DD-RSH-CAM gives a substitutional Ta impurity at the Hf site in ferroelectric orthorhombic HfO2 (remark: spin-orbit coupling matters here, and is left out; less sure for a partly filled d or f shell; this method missed its lab check) an ε(+1/0) − Ev of 5.31 eV, an Ec − ε(+1/0) of 1.79 eV, an ε(0/−1) − Ev of 5.79 eV, an Ec − ε(0/−1) of 1.32 eV, an ε(−1/−3) − Ev of 6.09 eV and an Ec − ε(−1/−3) of 1.02 eV.

r2SCAN gives B on Si's site next to P on Si's site in β-Si3N4 in P63/m (in its lowest form at each charge) (remark: the pair may not be bound; its two charges lie on unlike sites or axes; not checked against measurements) an ε(0/−2) − Ev of 3.73 eV, a dε(0/-2)/dP, referenced to the VBM of 18 meV/GPa and a ∂(E_CBM − ε(0/-2))/∂P of -3 meV/GPa.

HSE06 gives a substitutional H impurity at the Se site in 3R-InSe (lattice site of multiplicity 3 and Wyckoff letter a, bonded to 3 In, bond lengths averaging 2.65 Å) (remark: this method missed its lab check) an ε(+1/−1) − Ev of 0.75 eV and an Ec − ε(+1/−1) of 0.41 eV.

HISS predicts that a defect pair of a substitutional Mg impurity at the Si site and a H interstitial in α-quartz SiO2 in P3_221 (spin magnetic moments of 1 and 0 μB in charge states +2 and +1, respectively) (remark: it has rearranged away from the named sites; the same atoms are lower as another defect; this method missed its lab check) has an ε(+2/+1) − Ev of 1.06 eV and an Ec − ε(+2/+1) of 7.91 eV.

r²SCAN with HSE06 band edges predicts that a Co interstitial in t-ZrO2 (remark: a lower state may be missing; less sure for a partly filled d or f shell; the host's gap may be too narrow) has an ε(+5/+3) − Ev of 1.57 eV, an Ec − ε(+5/+3) of 4.14 eV, an ε(+3/+2) − Ev of 2.58 eV, an Ec − ε(+3/+2) of 3.13 eV, an ε(+2/+1) − Ev of 3.08 eV and an Ec − ε(+2/+1) of 2.63 eV.

HSE06 gives Pt at a substitutional site in diamond (C) (remark: not converged with the cell's size; spin-orbit coupling matters here, and is left out; less sure for a partly filled d or f shell; a charge may not be stable; the host's gap may be too narrow) an ε(−1/−2) − Ev of 5.28 eV and an Ec − ε(−1/−2) of 0.02 eV.

r²SCAN+rVV10 + SOC predicts that Si_Mo point defect in suspended monolayer 2H-MoS2 (remark: such values missed their lab check) has an ε(−1/−2) − Ev of 1.80 eV, an Ec − ε(−1/−2) of -0.07 eV and a (-1/-2) charge transition level relative to the vacuum level of -4.32 eV.

r2SCAN predicts that interstitial O in amorphous In-Zn oxide (In:Zn = 1:2) (at a site where it rests at charge 0 as a peroxide ion, with O bonded to Zn at 1.99 Å, In at 2.13 Å, Zn at 2.45 Å, and O bonded to Zn at 2.08 Å, In at 2.30 Å, In at 2.31 Å) (remark: a learned potential made the glass; not checked against measurements, and a related check on crystals missed; one site in one model; includes a lasting rearrangement of the glass) has an ε(0/−2) − Ev of 0.32 eV.